DFT results

At the GFN1-xTB (tight binding) level, AlB7N8 (Imm2) (at 6 GPa) shows a volume per atom of 8.6 Å3/atom.
According to MACE-MPA-0 (machine-learned potential), Mg₅CdO₆ (P2/m) has a volume per atom of 10.4 Å3/atom.